crystal; symmetry; system; functional; theoretical bandgap [eV]
AlPS4; I-4; -3% biaxial strain in the (001) plane, other dimensions held; TASK; 3.2
Y4Ge2BrCl3; Cm, #8; -; r2SCAN+D3(BJ); 0.3
Y3LaCa3O9; R3, #146; -; r²SCAN; 4.5
MoLi3O3F3; R3, #146; -; GGA-PBEsol; 4.0
VTaN; P-3m1, #164; -; LAK; 0.0
TaNa7O6; R3, #146; -; DD-RSH-CAM; 6.3
InGa3AlN5; R3m; +1.6% biaxial strain in the (0001) plane, other dimensions held; DFT-LDA; 0.8
V2SnSrO8; P-3m1, #164; (11-20) biaxial strain, ε = -3%; r²SCAN; 3.7
Cd3HgS2Se2; R3m; +3% biaxial strain in the (10-10) plane; HSE; 0.9
Ni2CoCr; P4/mmm, #123; -; r2SCAN+SOC; 0.0
Cd5STeSe3; P1, #1; -; GGA-PBEsol; 0.6
Sn2LaKO6; C2/m, #12; -; HSE; 4.3